Crystal & Symmetry & System & Method & Computed band gap [eV] & experimental value \\
\hline
infinite-layer CaCoO2 & #123 & at 4 gigapascals & PBEsol+DMFT & 0.80 & - \\
LaTiSbO6 & P312 & - & HSE06 hybrid DFT & 4.66 & - \\
Ba4MgSn4Sr3 & #6 & - & r2SCAN0 & 1.21 & - \\
Ge6NbV2 & #21 & (010)-plane biaxial strain: -2.25% & OFR2 & 0.00 & - \\
Cl6CsInPb & #149 & (0001)-plane biaxial strain: +0.75% & DSH & 6.41 & - \\
hafnium(IV) oxide & #141 & constrained to the AmO2 lattice & HSE06 hybrid DFT & 5.44 & HfO2 (phase not stated): band gap 6.0 eV (gate dielectric) \\
AlNiRh & #156 & - & HSE06 hybrid DFT & 0.00 & - \\
Cu3Rh2 & #166 & - & HSE06 hybrid DFT & 0.00 & - \\
HfPtSe6Sn & #146 & at 2 gigapascals & HSE12 & 1.38 & - \\
PtS4Sn & #74 & constrained to the SnPtSe4 lattice & HSE12s & 1.82 & - \\
BaSrZrMnO6 & F-43m & spins up-up-down & HSE06 hybrid DFT & 3.52 & - \\
2H-niobium(IV) selenide & #194 & uniaxial strain ∥ [1-100]: +3% & HSE06+D3(BJ) & 0.00 & unstrained NbSe2 (P63/mmc): band gap 0 eV (a metal, no gap) \\